Computed values

Crystal  Case  Functional  Remark  Result
reaction Ti(CH3)Cp2* → Ti(CH3)(Cp)* + (Cp)* on Al-terminated Al3Ti(110)  -  RPBE//rev-vdW-DF2  DFT didn't follow the whole path  barrier height from the adsorbed reactant to the transition state 1.16 eV
Ta(CH<sub>3</sub>)<sub>3</sub>Cl* dissociation into Ta(CH<sub>3</sub>)<sub>2</sub>Cl* + CH<sub>3</sub>* on the nitrogen-terminated (10-11) surface of ε-TaN  -  optB88-vdW//rev-vdW-DF2  the same calculation in rev-vdW-DF2 missed its lab check  barrier height from the adsorbed reactant to the transition state 0.51 eV
loss of one H atom from adsorbed CH<sub>3</sub>C(CH)NCHCHNC(CH<sub>3</sub>)CH<sub>3</sub> to the Al/Ni-terminated NiAl(110) surface, leaving CH<sub>3</sub>C(CH)NCHCHNC(CH<sub>2</sub>)CH<sub>3</sub>* and H*  -  r²SCAN+rVV10//rev-vdW-DF2  the same calculation in rev-vdW-DF2 missed its lab check  barrier height from the adsorbed reactant to the transition state 0.85 eV
the reaction SiBrI* → SiBr* + I* on Si-terminated Mo3Si(110)  -  rev-vdW-DF2  this method missed its lab check  barrier height from the adsorbed reactant to the transition state 0.14 eV
Mo(NH<sub>3</sub>)Cl* → Mo(HCl)(NH<sub>2</sub>)* on the Mo/N-terminated β-Mo<sub>2</sub>N(001) surface  -  r²SCAN+rVV10//rev-vdW-DF2  the same calculation in rev-vdW-DF2 missed its lab check; only an estimate, as no saddle converged  barrier height from the adsorbed reactant to the transition state 2.15 eV
the reaction Ru(tmm)(CO)* → Ru(CO)* + tmm* on Ru(10-15)  tmm: trimethylenemethane  r²SCAN+rVV10//rev-vdW-DF2  the same calculation in rev-vdW-DF2 missed its lab check  barrier height from the adsorbed reactant to the transition state 0.82 eV
formation of N(CH<sub>3</sub>)<sub>2</sub>* and SiH* from SiHN(CH<sub>3</sub>)<sub>2</sub>* on (10-11)-oriented hexagonal MoSi<sub>2</sub> with a terminating Si layer  -  rev-vdW-DF2  this method missed its lab check  barrier height from the adsorbed reactant to the transition state 0.53 eV
the reaction CH3NC(CH3)NCH2* → CH2NC(CH3)NCH2* + H* on Ni-terminated δ-Ni2Si(100) (axes b < a < c)  -  rev-vdW-DF2  this method missed its lab check  barrier height from the adsorbed reactant to the transition state 1.09 eV; energy of the activated complex relative to the reactant in the gas phase -1.68 eV
reaction C2H2* → 2 CH* on Ir(111) precovered with 7.8 CH per nm²  supercell area of 1.03 nm²  optB88-vdW//rev-vdW-DF2  the same calculation in rev-vdW-DF2 missed its lab check on clean surfaces' barriers; the barrier may be too high, as the path starts above the reactants' lowest state  barrier height from the adsorbed reactant to the transition state 1.28 eV; reverse barrier referenced to the products adsorbed separately 1.31 eV
elementary step SiHI<sub>2</sub>* → SiI<sub>2</sub>* + H* on the Si-terminated (011) surface of PtSi (axes b < a < c)  -  rev-vdW-DF2  this method missed its lab check  barrier height from the adsorbed reactant to the transition state 0.46 eV
the reaction CH3C* → CH2C* + H* on Al-terminated RuAl(100)  -  optB88-vdW//rev-vdW-DF2  the same calculation in rev-vdW-DF2 missed its lab check  barrier height from the adsorbed reactant to the transition state 0.68 eV
reaction Ni(tmeda)Cl2* → Ni(CH3N(CH2)CH2CH2N(CH3)CH3)Cl2* + H* on Ni/Si-terminated NiSi(111) precovered with 2.6 Si per nm²  1.54 nm² cell, tmeda: tetramethylethylenediamine  r²SCAN+rVV10//rev-vdW-DF2  the same calculation in rev-vdW-DF2 missed its lab check on clean surfaces' barriers; an adsorbed state may be short-lived; may be bound too weakly, as this method favours another spin  barrier height from the adsorbed reactant to the transition state 2.24 eV
Al(CH<sub>3</sub>)Cl* → AlCl* + CH<sub>3</sub>* on Cu(111)  -  r²SCAN+rVV10//rev-vdW-DF2  the same calculation in rev-vdW-DF2 missed its lab check  barrier height from the adsorbed reactant to the transition state 0.77 eV
the reaction CF3C(O)CC(CF3)O* → CC(CF3)O* + CF3CO* on Rh(111)  -  rev-vdW-DF2  this method missed its lab check  barrier height from the adsorbed reactant to the transition state 0.64 eV
CH<sub>3</sub>C(CH<sub>2</sub>)CH<sub>3</sub>* dissociation to CH<sub>3</sub>C(CH<sub>2</sub>)CH<sub>2</sub>* + H* at the (111) surface of molybdenum  -  RPBE//rev-vdW-DF2  -  barrier height from the adsorbed reactant to the transition state 0.21 eV; energy of the activated complex relative to the reactant in the gas phase 0.07 eV
Ti(HBr)(NH<sub>2</sub>)Br<sub>2</sub>* fragmentation step giving Ti(NH<sub>2</sub>)Br<sub>2</sub>* + HBr* on a TiN(100) slab with an N/Ti mixed termination  -  RPBE//rev-vdW-DF2  freeing the products takes more than this barrier; only an estimate, as no saddle converged; a reactant or product has no intact minimum  barrier height from the adsorbed reactant to the transition state 0.04 eV